DFT results

Task: estimate the DFT-r2SCAN result for RuNiSi [Pnma].
Answer: ρ_calc 8.785 g/cm³, average nearest-neighbour interatomic distance 2.322 Å, unit cell dimension a 5.502 Å, unit cell dimension b 3.708 Å, lattice constant c 6.962 Å and average distance between Ru and its 13 nearest neighbours 2.659 Å

Q: What does DFT-PBEsol give for a VPt2Pd6(100) slab [Fmmm] (5.8 Å thick film)?
A: The surface energy per unit area is 2.2 J m⁻².

Q: What does DFT-r2SCAN give for an aluminum atom occupying a silicon lattice site in LaMo2Si2C [P4/mmm] (sublattice concentration 1/8)?
A: The unit cell dimension a is 4.239 Å, the lattice constant c is 5.520 Å, the avg. dopant–NN distance (5 neighbors) is 2.631 Å and the relative variation of the volume per atom is 0.901 %.

Q: What does DFT-PBEsol give for the (010) surface of Cd3HgSe4 [Pmc21] (14.9 Å film)?
A: The E_vac − E_CBM is 4.9 eV.

Q: What does HSEsol give for Nb3TaC3 [Cmcm]?
A: The density of states within about 0.4 eV of the Fermi energy is 0.356 states/eV per atom.

Task: estimate the DFT-PBEsol result for the (110) surface of Zr3In2Al [P4/mmm] (8.7 Å film).
Answer: surface energy per unit area 1.5 J m⁻²

Q: What does DFT-PBEsol give for a KNO2(001) slab [P21/c] (6.7 Å thick film)?
A: The ionization potential is 5.2 eV.

Task: estimate the M06 result for ordered Cs2AuAs0.5P0.5 [Amm2].
Answer: calculated energy gap 2.1 eV

Task: estimate the DFT-PBEsol result for a Pt2Pd3Zn2(100) slab [C2/m] (13.1 Å thick film).
Answer: work function Φ 4.9 eV

Task: estimate the DFT-PBEsol result for a BaMg5Pt2(100) slab [Immm] (10.8 Å thick film) (remark: doubtful).
Answer: density of states within about 0.2 eV of the Fermi energy 0.436 states/eV per atom

Task: estimate the optB86b-vdW result for Sc2Mn2CoAl [C2/m] (remark: doubtful: it includes the strain energy of another functional's geometry).
Answer: mixing enthalpy with respect to R-3m Sc2Mn3Al and R-3m Sc2Co3Al 15.44 meV/atom

Q: What does MN15-L give for Ti [Im-3m]?
A: The density of states within about 0.4 eV of the Fermi energy is 2.105 states/eV per atom.

Q: What does HISS give for the (110) surface of V2RhPt3 [Pmm2] (8.7 Å film)?
A: The calculated energy gap is 0.0 eV.

Q: What does DFT-PBEsol give for ordered In0.75Al0.25As0.75P0.25 [P4/mmm]?
A: The calculated energy gap is 0.0 eV.

Task: estimate the DFT-HSE06 result for a neutral lanthanum vacancy defect in MgLa2Sn9 [P4/mmm] (24-atom supercell, elemental reference states) (remark: doubtful: it includes the strain energy of another functional's geometry).
Answer: formation energy E_f 3.0 eV

Task: estimate the DFT-PBEsol result for ZrCoBC [P4/nmm].
Answer: bulk modulus 247 GPa